Simulation summary

r²SCAN + SOC run on SrS₃ (space group Aea2), conduction-band electrons finished: thermoelectric power at room temperature and a carrier density of 1e+18 cm⁻³ = -570 μV/K, thermoelectric power at room temperature and a carrier density of 1e+19 cm⁻³ = -375 μV/K, thermoelectric power at room temperature and a carrier density of 1e+20 cm⁻³ = -198 μV/K, thermoelectric power at room temperature and a carrier density of 1e+21 cm⁻³ = -68 μV/K
HSE06 + SOC run on NbLi₇O₆ (space group R3), positive charge carriers (holes) finished: max. power factor/τ (T = 300 K) = 6.7 ×10¹⁰ W/(m K² s), max. power factor/τ (T = 600 K) = 17 ×10¹⁰ W/(m K² s), max. power factor/τ (T = 900 K) = 21 ×10¹⁰ W/(m K² s)